Within r²SCAN+rVV10, an adsorbed Cl monomer on graphene is found to have an adatom–C bond length (shortest) at the most stable site of 2.87 Å, an elevation above the unadsorbed surface's outermost atom at the energetically lowest site of 2.85 Å, a net atomic charge from Bader analysis at the most stable site of -0.51 e and a magnitude of the adatom's Hirshfeld magnetic moment (spin only) at the lowest-energy site of 0.40 μ_B.